- WS2, recoiling S atom, 2H polytype, bonded to 3 W, 168-atom cell at 0 K, at r2SCAN+rVV10's lattice, kicked about 3° off [11-20], 47° from pointing at a bonded neighbour, on a line that passes 0.2 Å from the S atom 3.2 Å ahead: r2SCAN molecular dynamics (remark: not checked against measurements; from the kinematics of one head-on collision with a free atom) minimum hydrogen ion kinetic energy to reach the recoil threshold for any stable defect 200 eV, minimum helium ion kinetic energy to reach the recoil threshold for any stable defect 60.0 eV, minimum boron ion kinetic energy to reach the recoil threshold for any stable defect 31.4 eV, minimum fluorine ion kinetic energy to reach the recoil threshold for any stable defect 25.4 eV, minimum argon ion kinetic energy to reach the recoil threshold for any stable defect 24.0 eV, minimum arsenic ion kinetic energy to reach the recoil threshold for any stable defect 28.2 eV
- moly disulfide, recoil event initiated on the molybdenum sublattice, 2H polytype, bonded to 6 S, 150-atom cell at 0 K, at r2SCAN+rVV10's lattice, kicked about 3° off [-1010], 38° from pointing at a bonded neighbour, on a line that passes 1.5 Å from the S atom 1.9 Å ahead: r2SCAN molecular dynamics (remark: not checked against measurements; from the kinematics of one head-on collision with a free atom) minimum hydrogen ion kinetic energy to reach the recoil threshold for any stable defect 996 eV, minimum helium ion kinetic energy to reach the recoil threshold for any stable defect 267 eV, minimum boron ion kinetic energy to reach the recoil threshold for any stable defect 113 eV, minimum fluorine ion kinetic energy to reach the recoil threshold for any stable defect 74.3 eV, minimum argon ion kinetic energy to reach the recoil threshold for any stable defect 49.4 eV, minimum arsenic ion kinetic energy to reach the recoil threshold for any stable defect 41.6 eV